Crystal  System  Theory  Remark  Result
bilayer of GaSe-type Ga2SSe (Se-Ga-Ga-S from the bottom) on SnS2 in AbC BaaB stacking  stacking listed bottom to top, anions in uppercase, layers strained to a common in-plane lattice constant  optB86b-vdW  not checked against measurements; sensitive to the choice of valence shells  energy relative to AbC AccA stacking 8.55 meV per unit cell; interlayer distance between facing atomic planes 3.128 Å
antiparallel bilayer of GaSe-type InS on SnSe2 in AbC CbbC stacking  stacking listed bottom to top, anions in uppercase, layers strained to a common in-plane lattice constant  LDA  not checked against measurements  energy relative to AbC AccA stacking 73.89 meV per unit cell; interlayer distance between facing atomic planes 3.627 Å; change in electrostatic potential from the bottom vacuum to the top vacuum 25.6 mV
bilayer of GaSe-type GaInSe2 (Se-In-Ga-Se from the bottom) on ZrSe2 with its upper layer shifted 1/6 of the cell's long diagonal from AbC CbbC stacking  stacking letters from the bottom up, uppercase anions and lowercase cations, common strained lattice, AbC AccA at a shift of 1/3  r²SCAN+rVV10  not checked against measurements  energy relative to AbC AccA stacking 47.55 meV per unit cell; interlayer distance between facing atomic planes 3.486 Å; change in electrostatic potential from the bottom vacuum to the top vacuum 360.1 mV